r2SCAN meta-GGA run on Mg2ZnGa8 (space group P4/mmm) finished: bare plasma frequency ω_pl = 8.17 eV, root-mean-square Fermi velocity = 12.0 ×10⁵ m/s, electrical resistivity times electron MFP = 9.26 ×10⁻¹⁶ Ω m², lowest free-carrier plasma energy = 7.63 eV, largest principal value of ω_p = 8.42 eV, product of bulk resistivity and mean free path (ρ_0λ) along the optimal axis = 8.78 ×10⁻¹⁶ Ω m²